First-principles data

HISS run on SiSe (C2/m) finished: computed band gap = 0.88 eV
HSE12s run on AgSnCl3 (R-3) finished: computed band gap = 3.81 eV